gaseous SiMe(OEt), name: ethoxo(methyl)silicon | G0W0@ωB97X-D3(BJ)//ωB97X-D3(BJ) (remark: not checked against measurements) | binding energy of occupied level 11 (counted from the highest, with levels of like energy grouped): 20.6 eV | binding energy of occupied level 12 (counted from the highest, with levels of like energy grouped): 22.4 eV | binding energy of occupied level 13 (counted from the highest, with levels of like energy grouped): 24.3 eV | binding energy of occupied level 14 (counted from the highest, with levels of like energy grouped): 31.1 eV